## short-circuited NiAl/BaTiO₃/NiAl (001) heterostructure with Ni-terminated NiAl and with BaTiO₃ in the tetragonal P4mm phase, 16 cation planes thick, ending in TiO2 below and BaO above, CsCl-type NiAl strained to fit the film, abrupt single-domain model, polarized toward the top interface
r²SCAN+rVV10 results
remark: the same calculation in HSE06 missed its lab check; a band edge is near the Fermi level in r2SCAN+rVV10, so carriers may spill into the film
electron barrier (interface that the polarization points away from): 0.28 eV
electron barrier (interface that the polarization points toward): 0.25 eV
hole barrier (interface that the polarization points away from): 1.95 eV
hole barrier (interface that the polarization points toward): 1.98 eV